## orthorhombic Ba4AlSbO8 [No. 65], 300 K
r²SCAN results
median phonon mean free path for heat conduction: 50 nm
median group speed of heat-conducting phonon modes: 2.6 km/s
median heat-carrier lifetime: 13 ps

## I-Cu2WS4 [No. 121], 600 K
r²SCAN+rVV10 results
median phonon mean free path for heat conduction: 23 nm
median group speed of heat-conducting phonon modes: 2.2 km/s
median heat-carrier lifetime: 9.4 ps